Crystal	Space group	Case	Functional	Result
KPr(SO4)2	P-1, No. 2	-	r2SCAN	rms displacement of S along the a axis at 298 K 0.085 Å; b-axis RMS displacement of S at 298 K 0.083 Å; 298 K rms displacement ⟨u_c²⟩^(1/2) of sulfur atoms 0.087 Å; rms displacement of O along the a axis at 298 K 0.113 Å; b-axis RMS displacement of O at 298 K 0.111 Å; 298 K rms displacement ⟨u_c²⟩^(1/2) of oxygen atoms 0.114 Å
Y4Sb3Te	Pmmm, No. 47	-	r2SCAN	energy of the highest-frequency phonon mode 22 meV
L12 LaPb3	Pm-3m, No. 221	-	r2SCAN	ρ(300 K) 24 μΩ cm
cadmium oxide	P3m1, No. 156	-	r2SCAN	average frequency weighted by the Cd partial VDOS 119 cm⁻¹; average frequency weighted by the O partial VDOS 390 cm⁻¹
wurtzite zinc oxide	P63mc, No. 186	p-type conduction	HSE06 + SOC	thermopower S with 1e+18 carriers/cm³ at 600 K 739 μV/K; thermopower S with 1e+19 carriers/cm³ at 600 K 541 μV/K
pyrochlore Tl2Mn2O7	-	calculated at 300 K	r2SCAN+U	phonon frequency at which cumulative κ_lat reaches 50% of the total 55 cm⁻¹; phonon frequency at which cumulative κ_lat reaches 90% of the total 397 cm⁻¹
rock salt barium telluride	Fm-3m, No. 225	p-type conduction	r2SCAN + SOC	thermopower S with 1e+18 carriers/cm³ at 600 K 587 μV/K; thermopower S with 1e+19 carriers/cm³ at 600 K 390 μV/K; thermopower S with 1e+20 carriers/cm³ at 600 K 205 μV/K; thermopower S with 1e+21 carriers/cm³ at 600 K 92 μV/K
Sr2FeAlO6	P4/mmm	at 600 K	r2SCAN+U	cubic anharmonicity of the forces at classical thermal amplitudes as a percentage of the harmonic term 22; 100 × τ_4ph⁻¹/τ_total⁻¹ for heat-carrying modes 13; 100 × κC/(κP + κC) 19
BaMnAlF7	C2/c, No. 15	-	r2SCAN+U and HSE06	ion-clamped dielectric constant 2.23; phonon contribution to the static permittivity 9.16; RI 1.49; optical anisotropy Δn 0.005; reflectance R (hν < Eg) 0.039; electronic polarisability 8.97 Å³ per formula unit
manganese(III) phosphate	C2/c, No. 15	calculated at 300 K	r2SCAN+U	median heat-carrier MFP 37 nm; median speed of heat-carrying phonons 3.8 km s⁻¹; median τ of heat-carrying phonons 8.9 ps
scheelite calcium tungstate	-	p-type conduction	r2SCAN + SOC	thermopower S with 1e+18 carriers/cm³ at 300 K 699 μV/K; thermopower S with 1e+19 carriers/cm³ at 300 K 502 μV/K; thermopower S with 1e+20 carriers/cm³ at 300 K 312 μV/K; thermopower S with 1e+21 carriers/cm³ at 300 K 159 μV/K
Ca7NbSi2N9	P21/m, No. 11	n-type conduction	HSE06 + SOC	thermopower S with 1e+18 carriers/cm³ at 300 K -472 μV/K; thermopower S with 1e+19 carriers/cm³ at 300 K -278 μV/K; thermopower S with 1e+20 carriers/cm³ at 300 K -110 μV/K; thermopower S with 1e+21 carriers/cm³ at 300 K -17 μV/K